Relaxed structures from a DFT study of the 180° domain wall on (010) in polar orthorhombic (Pca21) Zr0.875Ce0.125O2

They can include metastable forms and reference structures, such as a clean host or a free molecule. Learned potentials proposed many of the starting structures, and made any amorphous part.

The alloy with the wall at one place (9 Ce, 144 O and 63 Zr atoms), relaxed in r2SCAN+rVV10:
216
Lattice="5.139 5.3055 0 -5.139 5.3055 0 -0.2124 -0.0699 46.1303" pbc="T T T"
O -1.282 1.467 0.212
O 1.314 6.526 0.178
O -3.762 6.594 0.218
O -1.221 6.74 0.186
Zr 0.039 2.845 1.174
Zr -2.478 5.155 1.189
Zr 2.552 5.153 1.191
Zr 0.06 8.092 1.215
O -4.269 4.562 2.13
O -1.76 3.405 2.238
O 0.773 4.617 2.204
O -1.671 8.809 2.365
O 0.819 1.995 2.836
O -1.802 6.059 2.893
O 3.182 6.115 2.878
O 0.736 7.274 2.938
Ce -0.072 0.093 3.843
Zr 0.021 5.469 3.933
Zr -2.551 7.822 3.932
Zr 2.58 7.832 3.942
O 1.288 3.901 4.939
O -1.243 4.04 4.911
O 1.271 9.082 5.021
O 3.799 4.044 5.077
O 1.269 1.33 5.29
O 1.272 6.485 5.336
O -1.244 6.767 5.25
O -1.336 1.447 5.361
Zr 0.036 2.811 6.307
Zr 2.555 5.142 6.374
Ce -2.604 5.187 6.418
Zr -0.01 8.05 6.379
O -1.74 3.305 7.425
O 0.75 4.545 7.377
O -1.862 8.609 7.389
O 0.624 9.794 7.42
O 0.854 1.825 7.99
O -1.678 6.044 8.149
O 3.327 5.972 8.089
O 0.822 7.195 8.061
Zr 0.014 0.156 9.091
Zr 0.093 5.446 9.102
Zr -2.52 7.765 9.086
Zr 2.626 7.768 9.092
O 1.341 3.846 10.071
O -3.803 3.864 10.091
O -1.219 4.07 10.06
O -1.236 9.356 10.097
O -1.227 1.414 10.443
O -3.812 6.5 10.452
O 1.343 6.51 10.481
O -1.236 6.702 10.499
Zr 0.085 2.792 11.439
Zr -2.505 5.125 11.433
Zr 0.027 8.106 11.435
Zr 2.61 5.091 11.458
O -1.7 3.374 12.38
O 0.805 4.547 12.479
O -1.809 8.618 12.456
O -4.273 4.465 12.559
O 3.408 5.947 13.105
O 0.612 7.139 13.132
O 0.757 1.888 13.151
O -1.871 5.929 13.207
Ce 2.534 7.822 14.109
Zr 0.046 0.149 14.188
Zr 0 5.407 14.187
Zr -2.538 7.764 14.171
O 1.3 3.828 15.146
O 3.861 4.055 15.153
O -1.251 4.102 15.287
O 1.244 9.219 15.281
O -1.238 1.361 15.608
O -3.836 6.53 15.562
O 1.262 6.468 15.557
O -1.284 6.729 15.565
Zr 2.623 5.121 16.537
Zr 0.026 2.787 16.563
Zr -2.594 5.143 16.581
Zr -0.035 8.12 16.585
O 0.849 4.526 17.506
O -4.412 4.606 17.61
O -1.806 8.679 17.595
O -1.737 3.456 17.697
O -1.97 6.102 18.247
O 0.793 7.27 18.224
O 0.677 1.972 18.318
O 3.278 6.024 18.274
Ce -0.067 5.387 19.227
Zr -0.021 0.147 19.302
Zr -2.609 7.814 19.319
Zr 2.568 7.764 19.307
O 3.82 4.078 20.27
O 1.245 9.156 20.293
O 1.273 3.803 20.408
O -1.368 4.001 20.407
O -1.314 1.384 20.686
O -3.896 6.486 20.687
O 1.284 6.543 20.731
O -1.352 6.743 20.685
Zr -0.071 2.769 21.708
Zr -2.643 5.094 21.709
Zr 2.543 5.119 21.687
Zr 0.009 8.084 21.669
O -1.765 8.689 22.631
O -1.887 3.301 22.74
O -4.411 4.526 22.736
O 0.779 4.463 22.807
O 0.562 1.807 23.37
O -1.827 5.933 23.36
O 3.211 5.943 23.434
O 0.656 7.188 23.409
Zr -0.089 0.1 24.421
Ce -2.667 7.815 24.359
Zr 2.493 7.752 24.426
Zr -0.046 5.425 24.455
O -1.381 4.033 25.444
O 1.205 9.13 25.442
O 1.157 3.882 25.495
O 3.81 4.106 25.507
O -1.376 1.423 25.804
O -3.984 6.468 25.824
O 1.224 6.491 25.798
O -1.328 6.637 25.876
Zr -0.103 2.772 26.833
Zr -2.674 5.101 26.79
Zr 2.523 5.137 26.835
Zr -0.083 8.1 26.823
O 0.772 4.502 27.812
O -4.488 4.57 27.834
O -1.824 3.444 27.936
O -1.883 8.655 27.858
O 3.226 6.031 28.518
O -2.097 6.062 28.503
O 0.729 7.242 28.468
O 0.575 1.949 28.57
Zr -0.094 0.119 29.542
Ce -0.18 5.381 29.486
Zr -2.707 7.801 29.547
Zr 2.48 7.749 29.577
O 3.728 4.074 30.521
O 1.153 9.139 30.541
O 1.178 3.78 30.669
O -1.465 3.98 30.663
O -1.401 1.367 30.938
O -3.992 6.458 30.936
O -1.45 6.734 30.932
O 1.198 6.529 30.973
Zr 2.456 5.102 31.942
Zr -0.094 8.071 31.918
Zr -0.148 2.739 31.962
Zr -2.741 5.083 31.96
O -1.864 8.667 32.887
O -1.952 3.298 32.997
O -4.488 4.499 32.998
O 0.697 4.435 33.08
O 0.499 1.775 33.62
O -1.916 5.925 33.61
O 0.57 7.167 33.626
O 3.123 5.925 33.683
Ce -2.758 7.801 34.635
Zr -0.178 0.072 34.695
Zr -0.169 5.402 34.682
Zr 2.399 7.764 34.657
O -1.482 4.042 35.708
O 1.13 9.124 35.715
O 1.017 3.845 35.798
O 3.748 4.029 35.756
O -1.438 1.44 35.997
O 1.074 6.535 35.988
O -4.067 6.422 36.104
O -1.434 6.622 36.16
Zr -0.205 2.718 37.124
Zr -2.718 5.081 37.091
Zr -0.133 8.064 37.084
Ce 2.346 5.177 37.206
O -2.028 3.259 38.1
O -4.538 4.492 38.145
O 0.461 4.426 38.218
O -1.902 8.571 38.197
O 0.727 7.058 38.711
O 0.639 1.843 38.803
O -1.977 5.925 38.846
O 3.291 6.001 38.929
Zr -0.158 5.428 39.847
Zr -2.708 7.711 39.83
Zr -0.067 0.084 39.854
Zr 2.464 7.738 39.856
O 1.172 3.815 40.848
O -1.404 4.012 40.832
O 1.169 9.099 40.805
O 3.742 4.022 40.868
O -3.963 6.456 41.212
O 1.153 6.487 41.194
O -1.411 6.687 41.214
O -1.405 1.372 41.274
Zr -0.119 2.772 42.203
Zr -2.653 5.079 42.207
Zr 2.429 5.082 42.182
Zr -0.123 8.067 42.199
O -4.437 4.501 43.135
O -1.927 3.335 43.25
O 0.586 4.57 43.203
O -1.876 8.717 43.321
O 0.658 1.929 43.869
O -1.982 5.99 43.91
O 3.007 6.022 43.905
O 0.54 7.231 43.938
Ce -0.201 0.046 44.883
Zr -0.147 5.419 44.912
Zr 2.4 7.765 44.927
Zr -2.707 7.734 44.961
O 1.107 3.832 45.925
O -1.442 4.045 45.93
O 1.149 9.057 45.984
O 3.629 3.952 46.06

The alloy with the wall at one place (9 Ce, 144 O and 63 Zr atoms), relaxed in r2SCAN+rVV10:
216
Lattice="5.139 5.3055 0 -5.139 5.3055 0 -0.2124 -0.0699 46.1303" pbc="T T T"
O -1.365 6.853 0.036
O -1.429 1.603 0.065
O 3.579 4.113 0.06
O -3.917 6.431 0.102
O 1.158 6.37 0.064
Zr -0.078 2.666 1.242
Zr -2.641 5.248 1.238
Zr 2.393 5.291 1.278
Zr -0.126 7.94 1.29
O -1.366 3.67 2.512
O -3.887 4.154 2.493
O -1.439 6.271 2.538
O 3.59 6.367 2.546
O 1.124 1.643 2.584
O 1.184 4.236 2.567
O 1.075 6.888 2.596
O -1.395 8.937 2.627
Zr -0.126 5.3 3.81
Zr 2.453 7.934 3.77
Zr 2.385 2.656 3.907
Ce 4.998 5.245 3.851
O -1.351 6.856 5.017
O -1.462 1.553 5.102
O -1.279 4.098 5.082
O 1.152 6.36 5.072
O -3.957 6.5 5.101
O 1.233 9.011 5.142
O 1.237 3.783 5.226
O 3.762 4.103 5.351
Zr -0.099 2.542 6.342
Ce -2.565 5.321 6.423
Zr 2.461 5.425 6.378
Zr -0.073 7.859 6.355
O 4.208 6.089 7.437
O 1.692 7.238 7.389
O 1.565 1.915 7.504
O -0.794 6.159 7.459
O -1.084 3.536 7.884
O 1.58 4.545 8.008
O -1 8.732 8.016
O -3.648 4.472 8.074
Zr 2.413 2.814 9.056
Zr -0.148 5.138 9.084
Zr 4.935 5.146 9.069
Zr 2.378 8.088 9.08
O -1.451 1.442 10.109
O -4.032 6.479 10.116
O 1.122 6.497 10.054
O -1.463 6.737 10.076
O 1.129 3.857 10.431
O -1.44 4.074 10.41
O 3.691 4.104 10.455
O 1.12 9.132 10.461
Zr -0.128 2.466 11.424
Zr 2.395 5.449 11.449
Zr -2.73 5.451 11.432
Zr -0.211 7.789 11.43
O 1.532 7.157 12.414
O 1.664 1.931 12.459
O -0.952 6.032 12.484
O 4.12 6.127 12.58
O -0.764 3.451 13.086
O -3.537 4.602 13.087
O -0.899 8.693 13.125
O 1.729 4.605 13.17
Ce -2.637 2.728 14.094
Zr 2.434 2.772 14.153
Zr -0.109 5.165 14.157
Zr -0.152 10.418 14.174
O -3.958 6.471 15.164
O -1.394 6.744 15.165
O -1.344 1.354 15.296
O 1.15 6.425 15.31
O 1.167 3.783 15.511
O -1.368 4.123 15.527
O 3.722 4.051 15.532
O 1.123 9.156 15.568
Zr -2.742 5.402 16.538
Zr -0.087 2.462 16.586
Zr 2.473 5.378 16.579
Zr -0.141 7.773 16.562
O -1.12 6.144 17.629
O 1.532 1.755 17.672
O 4.126 6.041 17.702
O 1.483 6.988 17.798
O 1.745 4.329 18.134
O -0.973 3.361 18.15
O -3.465 4.424 18.178
O -0.859 8.665 18.215
Ce 0.024 5.228 19.211
Zr -0.023 10.458 19.239
Zr -2.617 2.71 19.28
Zr -2.582 7.968 19.256
O -3.778 6.339 20.325
O -1.23 1.498 20.422
O 3.745 4.205 20.498
O 1.37 6.455 20.547
O -1.278 6.842 20.501
O 1.237 3.65 20.57
O -1.414 4.13 20.6
O 1.175 9.019 20.553
Zr -0.146 2.631 21.749
Zr -2.685 5.302 21.737
Zr 2.537 5.258 21.783
Zr -0.037 7.895 21.782
O 1.092 1.459 22.939
O 1.227 4.276 23.04
O -1.248 9.039 22.995
O -1.286 3.6 23.124
O -3.834 4.223 23.083
O -1.4 6.286 23.059
O 3.681 6.326 23.121
O 1.119 6.896 23.142
Zr -5.191 5.255 24.259
Ce -2.675 7.895 24.323
Zr -2.644 2.602 24.356
Zr -0.068 5.291 24.37
O 3.763 4.243 25.539
O 1.079 3.768 25.56
O -1.448 4.198 25.564
O -4.069 6.391 25.65
O 1.156 9.013 25.551
O 1.125 6.391 25.678
O -1.5 1.555 25.755
O -1.417 6.752 25.768
Zr -2.794 5.176 26.808
Zr 2.435 5.217 26.824
Zr -0.187 8.093 26.848
Zr -0.227 2.774 26.861
O 0.774 4.48 27.876
O -4.507 4.57 27.883
O -1.894 8.743 27.894
O -1.834 3.536 28.023
O -2.072 6.176 28.421
O 0.733 7.206 28.402
O 0.582 1.913 28.508
O 3.23 6.121 28.462
Zr -0.186 0.127 29.536
Zr 2.354 2.547 29.523
Ce -0.273 5.374 29.468
Zr 2.395 7.782 29.574
O 3.621 4.115 30.532
O 1.046 9.134 30.547
O 1.074 3.779 30.676
O -1.567 4.016 30.688
O -1.503 1.399 30.924
O -4.093 6.462 30.917
O -1.553 6.767 30.903
O 1.095 6.529 30.955
Zr 2.344 5.119 31.941
Zr -0.202 8.073 31.914
Zr -0.254 2.751 31.963
Zr -2.855 5.102 31.959
O -1.959 8.685 32.894
O -2.045 3.314 33.009
O 0.555 9.804 33.004
O 0.607 4.434 33.091
O 0.401 1.768 33.605
O -2.012 5.947 33.592
O 0.474 7.163 33.609
O 3.024 5.942 33.672
Ce 2.262 2.509 34.623
Zr 2.282 7.773 34.647
Zr -0.287 5.405 34.673
Zr 4.843 5.379 34.685
O -1.603 4.053 35.704
O 1.007 9.123 35.711
O 0.894 3.846 35.795
O 3.625 4.038 35.755
O -1.563 1.448 35.988
O 0.949 6.536 35.975
O 0.949 1.117 36.091
O -1.559 6.634 36.148
Zr -0.329 2.718 37.114
Zr -2.843 5.088 37.078
Zr -0.257 8.064 37.074
Ce 2.217 5.183 37.197
O -2.142 3.269 38.097
O 0.492 9.788 38.145
O 0.352 4.413 38.22
O -2.009 8.585 38.208
O 0.606 7.05 38.688
O 0.517 1.83 38.781
O -2.1 5.932 38.82
O 3.164 6.01 38.908
Zr -0.212 0.071 39.836
Zr -0.302 5.423 39.829
Zr -2.854 7.715 39.81
Zr 2.321 7.749 39.836
O 1.028 3.795 40.849
O -1.55 4.033 40.841
O 1.016 9.079 40.819
O 3.601 4.046 40.896
O -1.55 1.409 41.234
O -4.11 6.419 41.186
O 1.007 6.461 41.17
O -1.555 6.715 41.177
Zr -0.249 2.753 42.202
Zr -2.793 5.091 42.201
Zr 2.289 5.104 42.172
Zr -0.26 8.045 42.204
O -4.431 4.366 43.249
O -1.922 3.422 43.327
O 0.581 4.485 43.268
O 3.238 3.496 43.412
O 0.568 1.837 43.793
O -2.07 6.061 43.814
O 2.927 6.114 43.809
O 0.44 7.143 43.868
Zr 2.219 2.475 44.925
Zr -0.371 5.343 44.868
Ce 4.703 5.275 44.852
Zr 2.184 7.824 44.874
O 0.83 3.699 46.019
O -1.719 4.141 46.007
O 0.868 8.949 46.091

The alloy with the wall at one place (9 Ce, 144 O and 63 Zr atoms), relaxed in r2SCAN+rVV10:
216
Lattice="5.139 5.3055 0 -5.139 5.3055 0 -0.2124 -0.0699 46.1303" pbc="T T T"
O -1.355 6.835 0.025
O -1.419 1.584 0.055
O 3.587 4.096 0.056
O 1.167 6.348 0.06
O -3.908 6.412 0.099
Zr -0.085 2.657 1.236
Zr -2.629 5.236 1.235
Zr 2.404 5.278 1.275
Zr -0.13 7.929 1.288
O -1.365 3.67 2.511
O -3.889 4.158 2.49
O -1.431 6.273 2.525
O 3.592 6.372 2.535
O 1.125 1.648 2.581
O 1.184 4.241 2.566
O 1.078 6.891 2.594
O -1.397 8.941 2.621
Zr -0.125 5.309 3.811
Ce 4.995 5.256 3.846
Zr 2.442 7.947 3.766
Zr 2.372 2.674 3.905
O -1.36 6.874 5.008
O -1.47 1.569 5.093
O -1.288 4.116 5.082
O 1.143 6.381 5.071
O -3.969 6.522 5.099
O 1.223 9.031 5.137
O 1.225 3.805 5.22
O 3.751 4.122 5.348
Zr -0.114 2.565 6.339
Ce -2.576 5.345 6.419
Zr 2.453 5.45 6.376
Zr -0.087 7.881 6.351
O 4.2 6.115 7.431
O 1.684 7.271 7.383
O 1.556 1.948 7.496
O -0.804 6.186 7.453
O -1.096 3.563 7.885
O 1.566 4.579 8.007
O -1.013 8.761 8.015
O -3.66 4.508 8.075
Zr -2.783 2.816 9.079
Zr 2.392 2.848 9.052
Zr -0.168 5.168 9.083
Zr 4.916 5.176 9.07
O 1.098 6.535 10.044
O 1.085 1.214 10.109
O -1.472 1.472 10.1
O -1.485 6.768 10.067
O 1.106 3.897 10.43
O -1.463 4.103 10.412
O 3.667 4.134 10.455
O 1.095 9.175 10.46
Zr -0.152 2.502 11.422
Zr -2.751 5.493 11.426
Zr 2.372 5.489 11.442
Zr -0.235 7.825 11.425
O 1.661 1.984 12.443
O 1.533 7.217 12.385
O -0.953 6.058 12.464
O 4.114 6.152 12.559
O -0.775 3.475 13.098
O -3.556 4.66 13.095
O -0.914 8.724 13.133
O 1.71 4.66 13.177
Ce -2.682 2.784 14.09
Zr 2.39 2.831 14.153
Zr -0.153 5.202 14.161
Zr -0.192 10.455 14.172
O 1.129 1.238 15.14
O -1.449 6.776 15.131
O -1.395 1.387 15.266
O 1.101 6.495 15.269
O 1.133 3.865 15.537
O -1.411 4.141 15.533
O 3.685 4.075 15.541
O 1.086 9.235 15.589
Zr -2.778 5.474 16.52
Zr -0.179 7.814 16.543
Zr -0.121 2.486 16.563
Zr 2.438 5.453 16.558
O -1.028 6.091 17.503
O 1.627 1.903 17.59
O 4.234 6.005 17.601
O 1.563 7.129 17.688
O -0.964 3.34 18.188
O 1.796 4.48 18.208
O -3.445 4.565 18.243
O -0.841 8.636 18.285
Ce -0.083 5.216 19.2
Zr -2.721 2.825 19.28
Zr 2.463 2.775 19.284
Zr -0.127 10.463 19.271
O -1.389 1.466 20.292
O -3.962 6.499 20.28
O 1.22 6.579 20.4
O -1.425 6.812 20.418
O 1.195 3.811 20.639
O 3.732 4.148 20.628
O 1.154 9.185 20.649
O -1.445 4.085 20.681
Zr -0.176 2.533 21.653
Zr -2.713 5.456 21.68
Zr 2.47 5.473 21.698
Zr -0.097 7.852 21.692
O 1.427 1.761 22.752
O 4.077 6.178 22.818
O 1.557 7.199 22.804
O -1.089 6.235 22.887
O 1.586 4.553 23.244
O -0.821 8.903 23.25
O -0.908 3.488 23.297
O -3.435 4.563 23.346
Ce -2.556 8.001 24.317
Zr -2.588 2.754 24.364
Zr -0.061 5.211 24.397
Zr -5.155 5.256 24.359
O -1.247 1.562 25.516
O 1.354 6.403 25.487
O -3.875 6.392 25.639
O -1.18 6.788 25.594
O 1.195 9.018 25.647
O 1.134 3.779 25.684
O -1.407 4.217 25.662
O 3.816 4.255 25.694
Zr 2.458 5.325 26.842
Zr -0.086 2.599 26.88
Zr -2.69 5.261 26.887
Zr -0.074 7.975 26.892
O -1.519 6.412 28.135
O 1.178 6.888 28.137
O -1.378 3.63 28.154
O 1.327 4.188 28.155
O -3.924 4.266 28.163
O 3.706 6.316 28.158
O -1.282 8.954 28.213
O 1.074 1.589 28.263
Zr -0.119 -0.023 29.441
Ce -0.12 5.285 29.45
Zr -2.642 7.928 29.406
Zr -2.644 2.581 29.459
O 3.695 4.187 30.647
O 1.111 8.966 30.619
O -1.46 1.463 30.745
O 1.155 3.632 30.709
O -1.5 4.081 30.708
O -4.08 6.305 30.848
O -1.495 6.8 30.78
O 1.149 6.412 30.881
Zr -0.217 2.644 31.935
Zr -0.165 7.974 31.93
Zr -2.838 5.072 31.965
Zr 2.368 5.084 31.977
O -1.901 3.288 33.035
O -1.829 8.678 32.967
O 0.735 4.313 33.136
O 0.699 9.659 33.082
O 0.555 1.625 33.509
O -1.871 5.952 33.511
O 0.632 7.022 33.538
O 3.176 5.954 33.601
Zr 2.33 7.749 34.622
Ce -2.843 7.773 34.608
Zr -0.239 5.328 34.655
Zr 4.899 5.305 34.669
O -1.576 4.03 35.704
O 1.043 9.048 35.73
O 0.923 3.776 35.806
O 3.657 4.008 35.757
O 0.979 6.47 35.947
O -1.533 1.417 35.962
O -4.162 6.358 36.065
O -1.529 6.597 36.124
Zr -0.305 2.666 37.116
Zr -2.815 5.048 37.079
Zr -0.231 8.009 37.07
Ce 2.246 5.144 37.191
O -2.1 3.238 38.101
O 0.395 4.363 38.226
O -1.966 8.552 38.213
O 0.533 9.738 38.151
O 0.652 6.998 38.67
O 0.567 1.778 38.762
O -2.054 5.901 38.806
O 3.213 5.988 38.885
Zr -0.183 0.028 39.827
Zr -0.274 5.38 39.822
Zr -2.825 7.68 39.805
Zr 2.347 7.712 39.83
O 1.053 3.752 40.85
O -1.526 4.001 40.839
O 1.041 9.037 40.82
O 3.625 4.016 40.894
O -1.527 1.377 41.224
O -4.086 6.378 41.177
O 1.031 6.421 41.16
O -1.529 6.682 41.169
Zr -0.228 2.719 42.198
Zr -2.771 5.058 42.2
Zr 2.311 5.071 42.171
Zr -0.24 8.012 42.201
O -1.89 3.396 43.331
O -4.398 4.322 43.258
O 0.61 4.448 43.271
O -1.874 8.774 43.411
O 0.591 1.799 43.783
O -2.049 6.036 43.806
O 2.949 6.091 43.799
O 0.461 7.103 43.858
Ce 4.72 5.249 44.849
Zr 2.229 2.454 44.92
Zr -0.355 5.315 44.863
Zr 2.192 7.802 44.866
O 0.839 3.675 46.014
O -1.708 4.121 46.009
O 0.876 8.925 46.087
